First-principles data

ωB97M-V//ωB97X-D3(BJ) predicts that the gas-phase ion-pair dissociation e⁻ + RuO2(OH)2 → RuO(OH)2⁺ + O⁻ + e⁻ (remark: not checked against measurements; unsure, as CCSD(T) disagrees) has a thermochemical threshold energy at 0 K of 11.64 eV.
CCSD(T)//ωB97X-D3(BJ) predicts that the gas-phase dissociative electron attachment e⁻ + InMe2(NHMe) → InMe2⁻ + NHMe (remark: not checked against measurements) has a thermochemical threshold energy at 0 K of 1.70 eV.